Simulation summary

Au3 Si1 (P63/mmc); DFT (PBEsol); ΔH_f: 0.11 eV per atom
Ge11 Pb3 (R3m); PET-OMAD-S (machine-learned potential); ΔH_f: 0.17 eV per atom
Ga1 Si1 Ti4 (I422); DFT (r2SCAN); ΔH_f: -0.54 eV per atom
Ag1 Ni1 Pd1 Sn1 (I-4m2); rev-vdW-DF2; ΔH_f: -0.19 eV per atom